DFT results

| Formula | Symmetry | Functional | Remark | Result | lab value |
|---|---|---|---|---|---|
| FeLiS2 | No. 23 | DFT-r2SCAN | - | net spin moment 0.00 Bohr magnetons per atom | - |
| ordered K1.5Na0.5S | No. 72 | DFT-r2SCAN | - | mass density 1.83 g/cm3; E_coh 2.83 eV/atom | - |
| TiAs2 | Pnma | the RPA on formation and cohesion (on PBEsol's orbitals) | from hcp Ti and grey As | RPA energy of formation ΔE_f -0.68 eV/atom | - |
| Li3Ni2In3O8 | F222 | r2SCAN+U | - | heat of formation -1.80 eV/atom | - |
| Cs4NaI3 | Pm-3m | DFT-PBE | - | heat of formation -1.11 eV/atom | - |
| β-potassium tetrafluoroargentate(II) | - | DFT-r2SCAN | the magnetic order is undecided | net spin moment 0.14 Bohr magnetons per atom | - |
| Mn2PtRu | No. 225 | DFT-r2SCAN | - | heat of formation -0.38 eV/atom | - |
| GaLi4 | No. 87 | DFT-PBE | - | average volume per atom 16.6 Å³ per atom | - |
| ClNd3O4 | No. 51 | DFT-r2SCAN | - | heat of formation -3.38 eV/atom | - |
| chalcopyrite lithium gallium diselenide | - | DFT-PBE | - | heat of formation -0.92 eV/atom | - |
| CuKNd2Se4 | No. 63 | DFT-PBE | 4f moments left out | net spin moment 0.00 Bohr magnetons per atom | - |
| F5MnNa | No. 12 | r2SCAN+U | - | site magnetic moment (max.) 2.43 μ_B; saturation magnetisation μ_0M_s 0.00 T; E(lowest non-FM order) − E(FM) -9 meV per magnetic atom | - |
| ClF2V | No. 141 | DFT-r2SCAN | - | site magnetic moment (max.) 1.51 μ_B; saturation magnetisation μ_0M_s 0.30 T; E(lowest non-FM order) − E(FM) 13 meV per magnetic atom | - |
| KNbF6 | F-43m | PBE0 | - | calculated band-gap energy 8.67 eV | - |
| B6NbW2 | No. 191 | DFT-r2SCAN | - | heat of formation -0.29 eV/atom | - |
| Ga2Mn3O8 | No. 12 | DFT-r2SCAN | - | calculated smallest valence-to-conduction band separation at the same k-point 0.91 eV | - |
| CoCs3F5 | No. 215 | DFT-HSE06 | - | calculated band-gap energy 4.55 eV | - |
| BIr2Pt7 | No. 187 | DFT-r2SCAN | - | calculated band-gap energy 0.00 eV | - |
| Ti2VO6 | I41/amd | r2SCAN+U | the magnetic order is undecided | net spin moment 0.11 Bohr magnetons per atom | - |
| copper thiochromite (CuCr2S4) | No. 58 | DFT-PBE | - | site magnetic moment (max.) 1.46 μ_B; saturation magnetisation μ_0M_s 0.00 T; absolute value of the spin polarization at E_F 0.0 %; E(lowest non-FM order) − E(FM) -69 meV per magnetic atom | CuCr2S4 (normal spinel, Fd-3m): saturation moment per atom = 0.654 μB |
| H11Mg2Ta7 | No. 5 | DFT-r2SCAN | - | net spin moment 0.00 Bohr magnetons per atom | - |
| F4HgRb | No. 88 | DFT-r2SCAN | - | net spin moment 0.00 Bohr magnetons per atom | - |
| AuORb | No. 139 | DFT-r2SCAN | - | calculated band-gap energy 1.79 eV | - |
| CuF4Sr | No. 148 | DFT-PBE | - | site magnetic moment (max.) 0.71 μ_B; saturation magnetisation μ_0M_s 0.11 T; E(lowest non-FM order) − E(FM) 4.9 meV per magnetic atom | - |
| Sr(IO3)2 | P-3c1 | DFT-HSE06 | - | calculated band-gap energy 5.31 eV | - |
| layered perovskite dirubidium manganese tetrafluoride | - | r2SCAN+U fit to orders, Monte Carlo | - | Néel temperature from energy mapping 33 K | Néel temperature = 38.5 K |
| RbSbO3 | P3 | DFT-r2SCAN | - | net spin moment 0.00 Bohr magnetons per atom | - |
| BeCl5CsK2 | No. 140 | r2SCAN+rVV10 | - | heat of formation -2.18 eV/atom | - |
| Rb2AgTaS4 | Fddd | r2SCAN+rVV10 | - | compression modulus 20 GPa | - |
| YMgB | P-3m1 | DFT-r2SCAN | - | mass density 3.54 g/cm3; decomposition energy ΔE_d (compound minus competing phases) 76 meV/atom; E_coh 4.30 eV/atom; N(E_F) 0.67 per eV per atom | - |
| Li2SiP2 | I-42d | DFT-r2SCAN | - | average volume per atom 17.6 Å³ per atom | - |
| MgCo2 | Fd-3m | DFT-r2SCAN | - | site magnetic moment (max.) 1.85 μ_B; saturation magnetisation μ_0M_s 0.94 T; absolute value of the spin polarization at E_F 58 %; E(lowest non-FM order) − E(FM) 121 meV per magnetic atom | - |